Simulation summary

formula	theory	remark	ΔH_rxn at 298 K [kJ/mol]
protolytic elimination of HN(CH3)2 from SiH3N(CH3)2 + HBr to form SiH3Br in the gas phase	PW6B95-D3(BJ)//ωB97X-D3(BJ)	-	-39.4
the gas-phase ligand exchange ReF6 + AlCl3 → ReClF5 + AlCl2F	PW6B95-D3(BJ)//ωB97X-D3(BJ)	not checked against measurements; strong spin-orbit coupling is left out	-19.8